monoclinic ZrO2 (space group No. 14), Ti_Zr-V_O pair, charge -1, spin 1/2, on the O site with 3 Zr at a mean 2.09 Å, about C1 symmetry, nucleus: O with 3 Zr at 2.12 to 2.26 Å and 1 Ti at 2.18 Å, 2.18 Å from the atom with the most spin | r2SCAN on HSE06 geometries (remark: the sign means little, as η is near 1) | ¹⁷O quadrupolar coupling constant C_Q 0.72 MHz
m-HfO2, Nb_Hf-Zr_Hf pair, charge -1, spin 1, about C1 symmetry, nucleus: O with 3 Hf at 2.13 to 2.21 Å and 1 Nb at 2.22 Å, 2.22 Å from the atom with the most spin | r2SCAN on HSE06 geometries | ¹⁷O quadrupolar coupling constant C_Q -0.70 MHz | spin-up minus spin-down electron count in the atom's Voronoi cell 0.063 electrons
theta-Al2O3 (space group No. 12), N_O-V_Al pair, charge -3, spin 1/2, on the Al site with 4 O at a mean 1.77 Å and the O site with 3 Al at a mean 1.83 Å, about Cs symmetry, nucleus: O with 4 Al at 1.78 to 2.06 Å, 2.56 Å from the atom with the most spin | r2SCAN on HSE06 geometries | ¹⁷O quadrupolar coupling constant C_Q -0.94 MHz | spin-up minus spin-down electron count in the atom's Voronoi cell 0.020 electrons
ordered Hf0.5Zr0.5O2 (space group No. 7), Ga_Hf-W_Hf pair, polar orthorhombic phase, Hf and Zr in alternate (001) planes, charge -2, spin 3/2, about C1 symmetry, nucleus: O with 1 Ga at 1.93 Å, 1 W at 2.10 Å and 1 Zr at 2.13 Å, 2.1 Å from the atom with the most spin | r2SCAN on HSE06 geometries | ¹⁷O quadrupolar coupling constant C_Q 3.86 MHz | spin-up minus spin-down electron count in the atom's Voronoi cell 0.105 electrons